ordered WS$_{1.5}$Se$_{0.5}$ in Cm, -1.2% biaxial strain parallel to (100) by GFN1-xTB (tight binding) (remark: doubtful: it relaxed to a cell whose proportions differ from the given one's by over 8%) -> m$_{e}$* 0.62 m_0
FeCoPt in P63/mmc by GGA-PBEsol -> lowest zone-center optical phonon frequency (negative if imaginary) 96.38 1/cm